Calculated properties

Calculations on SiGe in R-3m with LDA yield a lowest optical-branch frequency at the BZ center (negative for an imaginary mode) of 79.05 cm^-1.
With GGA-PBEsol, we obtain for BaBiO₂Br in I4mm (-1% [110] uniaxial strain) a V/N of 22.1 A^3/atom.
With GGA-PBEsol, we obtain for Ge₃Si₃N₈ in Pm (-1% (010) biaxial strain) an electron effective mass of 0.38 m_e.
Calculations on Ge₄Si₃C₃ in R3m (1.5 GPa) with GGA-PBEsol yield a (V − V_0)/V_0 of -1.586 %.
Calculations on La2PdO4 in I4/mmm (on the lattice of La2CuO4) with GGA-PBEsol yield a DOS near E_F (about ±0.2 eV) of 0.210 states/eV per atom.
Calculations on Mn2Te3 in R-3c (-1.6% biaxial strain in the (0001) plane) with GGA-PBEsol (remark: doubtful) yield a V/N of 21.6 A^3/atom.
Calculations on W₂NiPt in Pmm2 with EAM (force field) (remark: without LO-TO splitting) yield an ω_max(Γ) of 185 cm^-1.
Calculations on ThPt2Ge2 in P4/nmm with r2SCAN+SOC yield a DOS near E_F (about ±0.2 eV) of 0.363 states/eV per atom.
With r2SCANh, we obtain for ScInN₂ in C2/m (-2.25% (001) biaxial strain) a calculated minimum vertical band gap of 2.697 eV.
Calculations on La₅Co₄HgGa₁₅ in I4mm with GGA-PBE yield a net magnetization of 0.00 μ_B/atom.
With GGA-PBEsol, we obtain for TaSbS₅ in I4mm a V/N of 33.0 A^3/atom.
Calculations on CdZnS₂ in P4̄m2 (1.5 GPa) with GGA-PBEsol yield a calculated minimum vertical band gap of 1.433 eV.